Simulation summary

BEEF-vdW gives NbPt2 [Immm] a D(E) averaged from about 0.4 eV below to about 0.4 eV above EF of 0.573 states/eV per atom.